[r2SCAN+U] Mn5TaW2O12 (P1): volume = 11.2 Å³ per atom
[DFT (r2SCAN)] NiSrC (I4/mmm): volume = 18.9 Å³ per atom